Simulation summary

We ran r2SCAN+rVV10 on rhombohedral LiLaTe2 (R-3m, no. 166) and found that its formation energy per atom is -1.59 eV/atom.
We ran r²SCAN on Ti29TaN31 (P3m1) and found that its formation energy per atom is -1.87 eV/atom.
We ran r²SCAN on PbHf6O13 (P-1) and found that its formation energy per atom is -3.51 eV/atom.
When trigonal NaLaYAl7C7 (P3m1, no. 156) is calculated with r²SCAN, the formation energy per atom is -0.27 eV/atom.
We ran optB86b-vdW on trigonal Al7Ge13Si4Te8 (P3m1, no. 156) and found that its formation energy per atom is -0.10 eV/atom.
We ran r2SCAN+rVV10 on hexagonal RbWO3 (P63/mmc, no. 194) and found that its formation energy per atom is -2.21 eV/atom.
When trigonal Mn2FeRh3 (P-3m1, no. 164) is calculated with r²SCAN, the formation energy per atom is -0.38 eV/atom.
When rhombohedral Cu3Al4AsS6 (R3, no. 146) is calculated with r²SCAN, the formation energy per atom is -0.93 eV/atom.
When 2H-MoSe2 (P63/mmc) is calculated with r2SCAN+rVV10, the formation energy per atom is -0.75 eV/atom. As measured, it has a formation enthalpy of -234.4 kJ/mol (298 K, fluorine combustion calorimetry).
When PbGd15O24 (P1) is calculated with r²SCAN, the formation energy per atom is -3.55 eV/atom.
When Co15IrPt56 (P-31m) is calculated with r²SCAN, the formation energy per atom is -0.11 eV/atom.
We ran r2SCAN+rVV10 on monoclinic LaHfTaW2MoS10 (P21/m, no. 11) and found that its formation energy per atom is -1.33 eV/atom.
When cubic Mg4Be6O(PO4)6 (P23, no. 195) is calculated with r²SCAN, the formation energy per atom is -2.73 eV/atom.
We ran HSE on monoclinic Ag16Be8Ge7TeO32 (C2, no. 5) and found that its formation energy per atom is -1.32 eV/atom.
When monoclinic K2Ta5N8 (P2/m, no. 10) is calculated with r²SCAN, the formation energy per atom is -1.09 eV/atom.
We ran r²SCAN on rhombohedral ScHfCuAl3 (R-3m, no. 166) and found that its formation energy per atom is -0.51 eV/atom.
When tetragonal Mo3SClF23 (I4mm, no. 107) is calculated with optB86b-vdW, the formation energy per atom is -2.31 eV/atom.
When Hf2Zr6C7 (P4332) is calculated with r²SCAN, the formation energy per atom is -1.01 eV/atom.
When orthorhombic LaNi2Zn3 (Amm2, no. 38) is calculated with r²SCAN, the formation energy per atom is -0.31 eV/atom.
When TiTaC2 (P4/mmm) is calculated with r²SCAN, the formation energy per atom is -0.90 eV/atom.
We ran r2SCAN+rVV10 on rhombohedral Ca5Cu2Ga2As4S2 (R-3m, no. 166) and found that its formation energy per atom is -1.29 eV/atom.
When tetragonal KBaScMoO6 (P42/mmc, no. 131) is calculated with r²SCAN, the formation energy per atom is -2.87 eV/atom.
We ran HSEsol on tetragonal TlMg3Hg4Cd8S16 (P-42m, no. 111) and found that its formation energy per atom is -0.73 eV/atom.
We ran r²SCAN on tetragonal ZnSc(PO4)(SO4) (I-4m2, no. 119) and found that its formation energy per atom is -2.30 eV/atom.